monoclinic YSc<sub>2</sub>InN<sub>4</sub> (P2/m) by DFT-LDA -> mean atomic volume 12.1 A^3/atom
trigonal PtGeSb<sub>2</sub>Te<sub>5</sub> (P3m1) by DFT-LDA (remark: doubtful: the k-mesh, or the interpolation on it, may be too coarse) -> electronic density of states near the Fermi level (within about 0.4 eV) 0.535 states/eV per atom
matlockite-type SrFBr, (100) face, 10.5 Å film by revPBE -> ionization potential 5.70 eV
monoclinic silicon carbide (C2) by DFT (PBEsol) -> electronic density of states near the Fermi level (within about 0.4 eV) 0.193 states/eV per atom
monoclinic ZrTiSiGe (P2<sub>1</sub>/m), (010) face, 5.6 Å film by DFT (PBEsol) -> mean nearest-neighbor separation 2.533 Å, distance between the top and bottom atomic planes of the slab 4.082 Å, separation of the closest pair of atoms 2.369 Å
Pd5AlI2, Te substituting for I in a sheet, 1 in 8 by DFT (PBEsol) (remark: doubtful) -> electronic density of states near the Fermi level (within about 0.4 eV) 0.440 states/eV per atom
orthorhombic HfTaSi (Ima2), (010) face, 12.6 Å film by rev-vdW-DF2 (remark: doubtful: it includes the strain energy of another functional's geometry) -> surface energy per unit area 3.22 J/m²
NbMoW (P-3m1) by DFT-LDA -> mean atomic volume 15.9 A^3/atom
Ba2AlNbO6 (P4/mmm) by r2SCAN meta-GGA (remark: doubtful) -> hole effective mass m<sub>h</sub>* harmonically averaged over directions 1.531 m_e
tetragonal HfSnO<sub>4</sub> (P-42<sub>1</sub>m), neutral point defect Va<sub>Sn</sub>, 48-atom cell by DFT (PBEsol) -> cell spin magnetic moment 3.916 μB, maximum site-projected spin moment 0.404 μB
rhombohedral Zr<sub>2</sub>Ti<sub>3</sub>N<sub>5</sub> (R-3m), point defect Sn<sub>Ti</sub> (site 1 of 2), 1 in 12 by r2SCAN+D3(BJ) -> electronic density of states near the Fermi level (within about 0.4 eV) 0.393 states/eV per atom
rhombohedral SbScSeTe<sub>2</sub> (R3m), two-dimensional (2D) nanosheet, 2 layers by PBE+D3(BJ) -> mean nearest-neighbor separation 2.880 Å, separation of the outermost nuclei along the surface normal 16.77 Å, mean spacing of neighbouring layers 9.872 Å